tetragonal BaSrTi2O6(110) [perovskite (100)]/monoclinic InGa3N4(010) [wurtzite (11-20)] interface
functional: r²SCAN+rVV10
dipole-induced potential shift at the interface: 0.15 eV

bismuth scandium selenide Bi3ScSe6 in P21/m, no. 11, free carriers (electrons)
functional: r²SCAN + spin-orbit coupling
remark: The undoped crystal's own electrons and holes change the coefficient by 10 μV/K or more up to 10¹⁹ per cm³ at 600 K and up to 10¹⁹ at 900 K, and the second set's often at heavier doping and lower temperature too. Those values hang on the gap, and on giving electrons and holes the same relaxation time. r2SCAN usually makes a gap too narrow. HSE06 gives these bands a gap of 0.56 eV
thermopower at 900 K for a doping level of 1e+21 cm⁻³: -34 μV K⁻¹

BSeF in R3m, no. 160, at 600 kelvin
functional: r²SCAN+rVV10
Γ_4ph as a percentage of Γ_total for heat-carrying phonons: 36
Wigner coherence term as a percentage of total κL: 2

zirconium osmium platinum antimonide Zr2OsPtSb2 in I-42d, no. 122, 189Os Mössbauer parameters
functional: r²SCAN
δ(Os) relative to the ¹⁸⁹Ir source: 0.11 mm/s
eQV_zz(Os): 0.79 mm/s
principal EFG component Vzz at the Os site: 1.11 ×10²¹ V/m²
asymmetry parameter η of the Os EFG tensor: 0.00